Computed values

Li2TaNbO6 (C2), -1.5% biaxial strain in the (001) plane by SevenNet-0 (machine-learned potential) -> atomic volume 12.1 Å^3/atom
Al2AsGa2P3 (Pm) by GGA-PBE -> atomic volume 21.8 Å^3/atom
Fe2Re (P63/mmc) by SevenNet-l3i5 (machine-learned potential) -> atomic volume 11.8 Å^3/atom
CuS2Ta (P63mc), biaxial ε_∥ = +1.5%, (0001) plane by GGA-PBE -> atomic volume 16.8 Å^3/atom